First-principles data

DFT-r2SCAN gives orthorhombic Ta<sub>2</sub>NiRh<sub>5</sub> (space group Pbam) a G of 145 GPa and a Young's modulus E of 371 GPa.